Simulation summary

magnesium and silicon co-doped zinc blende GaN, 25 at.% Mg and 25 at.% Si on the cation sublattice, unstressed, disorder represented by a single Ga$_{24}$Mg$_{12}$Si$_{12}$N$_{48}$ quasirandom cell
functional: HSE06 on r2SCAN+rVV10 geometries
remark: not checked against measurements
ΔE relative to wurtzite: 31.4 meV per formula unit

an O vacancy in amorphous In-Ga oxide (In:Ga = 1:5)
functional: DFT-r2SCAN
remark: a learned potential made the glass; not checked against measurements
sample-to-sample σ of the long-range E$_{m}$ referenced to the deepest site, q = +2: 0.23 eV

the aqueous cleavage of the Si-N bond of SiF3-NHSiH3 (a cluster model of silicon nitride) by H3PO4, 3 further explicit waters, etchant at 1 mol/L, associative path
functional: PBE0-D3(BJ)/SMD//B3LYP-D4
remark: this method missed its lab check; ωB97M-V's Si-N barriers are far below those from measured etch rates
activation free energy at 25 °C (largest rise from the reactants or any earlier minimum): 42.0 kJ mol⁻¹
log10 of the reaction rate per bond in 1/s from the Eyring equation at 25 °C with 1 M etchant: 5.4

AlN(0001) with 75% NH$_{2}$ and 25% NH$_{3}$ on the top-layer Al sites, F atom (in CHF2; bonded to C; accepting 2 H bonds from N; one of 2 alike) of reacted CF2 (turned into CHF2 (with H from the slab, on N)), adsorbed at a surface density of 1.00 × 10¹⁴ per cm²
functional: r2SCAN ΔSCF on r2SCAN+rVV10 geometries
remark: not checked against measurements; the slab has an unscreened polarization field; other products may be lower
F 1s CLS vs. C-bonded F in gas-phase CF$_{2}$: -5.14 eV
initial-state term of ΔE$_{B}$(F 1s) relative to F attached to C in CF$_{2}$ gas: -3.09 eV
F 1s BE shift due to final-state effects, referenced to F bound to C in CF$_{2}$ vapor: -2.05 eV

zinc-blende InAs (space group F$\bar{4}$3m), substitutional zirconium impurity at the indium site (ZrIn), charge state +1
functional: DFT-PBEsol
remark: the host's gap nearly or wholly closes in this functional
isotropic on-site force constant of Zr: 11.5 eV/Å²

dissociation of adsorbed CH$_{3}$CH$_{2}$C(O)CHCHCCH into adsorbed CH$_{3}$CHC(O)CHCHCCH and H on Mo(110)
functional: harmonic transition-state theory on rev-vdW-DF2
remark: this method missed its lab check on barriers
log10 of the forward rate coefficient in s⁻¹ at 200 °C: 8.9
log10 of the forward rate coefficient in s⁻¹ at 300 °C: 9.5
log10 of the forward rate coefficient in s⁻¹ at 400 °C: 10.0
log10 of the reverse reaction rate per site in s⁻¹ at unit coverages and 300 °C: 5.3
log10 of the reactive sticking probability at 300 °C: 0.0

Sc- and Ta-codoped o-Hf$_{0.5}$Zr$_{0.5}$O$_{2}$ (Pca2₁), Sc at 3.12% and Ta at 3.12% of the cation sublattice, no applied stress, random alloy modelled by one Hf$_{15}$Zr$_{15}$ScTaO$_{64}$ SQS, single-domain, axis convention: 1 the longest axis, 3 parallel to P on the fluorite-referenced branch
functional: DFT-PBEsol
remark: not checked against measurements
elastic stiffness constant C$_{11}$: 375 GPa
elastic stiffness constant C$_{22}$: 386 GPa
elastic stiffness constant C$_{33}$: 375 GPa
elastic stiffness constant C$_{23}$: 128 GPa
elastic stiffness constant C$_{13}$: 113 GPa
elastic stiffness constant C$_{12}$: 147 GPa

adsorbate-free W(110) against non-crystalline Si$_{3}$N$_{4}$ with 4.3 NH$_{2}$ and 4.3 NH per square nanometre, initial uptake of HfI4 after the inhibitor acetic acid (100 Pa; a full layer wherever it stays), 10 Pa precursor partial pressure
functional: transition-state theory on r2SCAN+rVV10 (no better than guessing on published processes)
remark: this method missed its lab check on sticking probabilities; first steps on ideal surfaces, not a film's selectivity; one patch of a glass that a learned potential made; the slab has a lower form; this approach missed its lab check on selectivity; uptake on Si3N4 may be too low; uptake on W(110) may be too low
base-10 logarithm of the uptake rate on W(110) relative to Si$_{3}$N$_{4}$ at 250 °C: -31.8
base-10 logarithm of the uptake rate on W(110) relative to Si$_{3}$N$_{4}$ at 350 °C: -26.6

amorphous indium gallium zinc oxide with an atomic ratio of In:Ga:Zn = 4:2:3, O atom (bonded to 3 In and 1 Zn; 2.71 Å from the defect) at interstitial H (charge -1; as a hydroxyl; nearest metals Zn at 2.5 Å, In at 2.5 Å, In at 2.5 Å, In at 2.7 Å and Zn at 2.9 Å)
functional: DFT-r2SCAN
remark: not checked against measurements; a learned potential made the glass; it may ionize in a larger cell; metals trap two of the electrons, and in HSE06 such forms are almost never as stable as charge +1; without the cell's charged background, about 0.2 eV higher per unit of positive charge; with the core hole its sign may differ
initial-state O 1s core-level shift (CLS) from the mean O binding energy in the defect-free film: -0.08 eV
initial-state oxygen 1s core-electron binding energy minus that of the same atom without the defect: -0.09 eV

the reaction SiHN(C(CH3)(NCH(CH3)2))(CH(CH3)2)* → SiN(C(CH3)(NCH(CH3)2))(CH(CH3)2)* + H* on Ni-terminated δ-Ni2Si(100) (axes b < a < c)
functional: optB88-vdW//rev-vdW-DF2
remark: not checked against measurements; the surface itself rearranges
energy change of the surface reaction, each species adsorbed on its own: -0.18 eV

the gas-phase dissociative electron attachment e⁻ + IrO2F → IrO2⁻ + F
functional: ωB97M-V//ωB97X-D3(BJ)
remark: not checked against measurements
minimum energy thermochemically required for the reaction at 0 K: 0.44 eV

layered hexagonal (held flat) GaN with Sc on 50% of the cation sites, stress-free, one quasi-random Ga24Sc24N48 cell
functional: DFT-PBEsol
remark: not checked against measurements
ΔE relative to wurtzite: 64.3 meV per formula unit